DFT results

With RPBE, we obtain for fcc Al symmetric tilt Σ5 (310)/[001] GB with Zr solute (solute concentration at the boundary of 1 atom/1.01 nm²) (remark: the same calculation in r2SCAN missed its lab check; may depend on the cell's size) a segregation energy from a substitutional site in bulk Al (negative if bound) (most stable site) of -0.37 eV.